DFT results

| Crystal | Space group | Functional | Calculated band gap [eV] |
|---|---|---|---|
| KZrO3 | C2/m | r²SCAN | 3.76 |